Si, point defect Ge_i, net spin 1 μB at charge +1 and 0 μB at charge 0, in a metastable form at charge +1 / HSE06 (remark: one charge is never the lowest (negative U); such values missed their lab check) / PL FWHM (0 K, electron capture, initial charge +1): 0.13 eV
monoclinic HfO2, point defect P_O, on the O site with 4 Hf neighbours at a mean 2.20 Å, net spin 0 μB at charge +3 and 1 μB at charge +2, in a metastable form at charge +2 / DD-r2SCAN (remark: it has rearranged away from the named sites; one charge is never the lowest (negative U); the host also self-traps holes; such values missed their lab check) / emission bandwidth at 0 K for hole capture by a center of charge +2: 0.52 eV
GaN, Sn_Ga-V_Ga pair, net spin 2 μB at charge 0 and 1 μB at charge -1 / DD-r2SCAN (remark: such values missed their lab check) / PL FWHM (0 K, electron capture, initial charge 0): 0.41 eV / emission bandwidth at 0 K for hole capture by a center of charge -1: 0.40 eV
4H-SiC [P63mc], interstitial C, net spin 1 μB at charge -1 and 0 μB at charge -2 / HISS (remark: such values missed their lab check) / emission bandwidth at 0 K for hole capture by a center of charge -2: 0.45 eV
β-Si3N4, point defect As_N, on the N site with 3 Si neighbours at a mean 1.74 Å, net spin 0 μB at charge -2 and 1 μB at charge -3 / DD-r2SCAN (remark: it has rearranged away from the named sites; one charge is never the lowest (negative U); such values missed their lab check) / emission bandwidth at 0 K for hole capture by a center of charge -3: 0.45 eV
monoclinic ZrO2, point defect Mo_Zr, net spin 2 μB at charge 0 and 3 μB at charge -1 / DD-r2SCAN (remark: the host also self-traps holes; such values missed their lab check) / emission bandwidth at 0 K for hole capture by a center of charge -1: 0.51 eV